First-principles data

We ran PBEsol on HSE06 geometries on a nearest-neighbor v_Si–O_C pair in beta-SiC (3C polytype, charge 0, spin 1, about C3v symmetry) (remark: such values missed their lab check; not corrected for spin contamination) and found that its spin-spin dipolar zero-field splitting parameter D is 1796 MHz and its magnitude of the transverse zero-field splitting from dipolar spin-spin coupling alone is 0.00 MHz.

When a v_C center in C (Fd-3m) (charge -1, spin 3/2, about Td symmetry) is calculated with PBEsol on HSE06 geometries (remark: such values missed their lab check; not corrected for spin contamination; values under 150 MHz may be the supercell's), the spin-spin dipolar zero-field splitting parameter D is 0.00 MHz and the magnitude of the transverse zero-field splitting from dipolar spin-spin coupling alone is 0.00 MHz.

When Ga on Si's site next to N on O's site in α-quartz SiO2 (P3221) (charge 0, spin 1, about C1 symmetry) is calculated with hybrid DFT (HSE06) (remark: such values missed their lab check; not corrected for spin contamination; values under 150 MHz may be the supercell's), the spin-spin dipolar zero-field splitting parameter D is 50732 MHz and the magnitude of the transverse zero-field splitting from dipolar spin-spin coupling alone is 73 MHz.